First-principles data

hafnon (HfSiO₄), Ti_Hf–V_O complex, charge -2, spin 1, about Cs symmetry, nucleus: O with 1 Si at 1.69 Å and 2 Hf at 2.14 to 2.22 Å, 3.97 Å from the atom with the most spin by hybrid DFT (HSE06) -> isotropic ¹⁷O hyperfine coupling a 3.97 MHz, axial ¹⁷O hyperfine coupling b (A∥ = a + 2b) -0.20 MHz, quadrupole coupling eQVzz/h of ¹⁷O -2.68 MHz, field-gradient asymmetry η 0.82, net spin on the atom (in its Voronoi cell) -0.001 electrons, net s spin on the atom (in its PAW sphere) -0.001 electrons
cubic Y₂O₃, Al_Y–Hᵢ complex, charge 0, spin 1/2, on the Y site with 6 O at a mean 2.28 Å, about C1 symmetry, nucleus: O with 1 H at 1.90 Å and 3 Y at 2.19 to 2.21 Å, 1.9 Å from the atom with the most spin by hybrid DFT (HSE06) (remark: this charge is never the stable one) -> isotropic ¹⁷O hyperfine coupling a -68.9 MHz, axial ¹⁷O hyperfine coupling b (A∥ = a + 2b) -42.6 MHz, quadrupole coupling eQVzz/h of ¹⁷O -4.13 MHz, field-gradient asymmetry η 0.26, net spin on the atom (in its Voronoi cell) 0.262 electrons, net s spin on the atom (in its PAW sphere) 0.010 electrons
HfZrO₄ (Pc, #7), Mg_Hf–V_O complex, polar orthorhombic phase, Hf and Zr in alternate (001) planes, charge +1, spin 1/2, on the O site with 2 Hf and 1 Zr at a mean 2.11 Å, about C1 symmetry, nucleus: O with 1 Mg at 2.06 Å, 2 Zr at 2.10 to 2.23 Å and 1 Hf at 2.21 Å, 2.84 Å from the atom with the most spin by r²SCAN on HSE06 geometries (remark: this charge is never the stable one; in a test radical the isotropic part was over 25% off the all-electron value) -> isotropic ¹⁷O hyperfine coupling a -5.42 MHz, axial ¹⁷O hyperfine coupling b (A∥ = a + 2b) -4.90 MHz
monoclinic HfO₂, In_Hf–La_Hf complex, charge -1, spin 1/2, about C1 symmetry, nucleus: O with 1 Hf at 2.06 Å, 1 In at 2.08 Å, 1 O at 2.12 Å and 1 La at 2.35 Å, 2.12 Å from the atom with the most spin by hybrid DFT (HSE06) (remark: this charge is never the stable one) -> isotropic ¹⁷O hyperfine coupling a -60.7 MHz, axial ¹⁷O hyperfine coupling b (A∥ = a + 2b) -76.6 MHz, quadrupole coupling eQVzz/h of ¹⁷O -7.28 MHz, field-gradient asymmetry η 0.65, net spin on the atom (in its Voronoi cell) 0.465 electrons, net s spin on the atom (in its PAW sphere) 0.011 electrons